First-principles data

N segregant at the Σ3 (112)[1$\bar{1}$0] STGB in bcc Mo, ground-state interstitial site, Γ = 1/0.73 atoms/nm² by r2SCAN (remark: this method missed its lab check) -> ΔE$_{seg}$ from a bulk Mo interstitial site (negative = attractive) -1.46 eV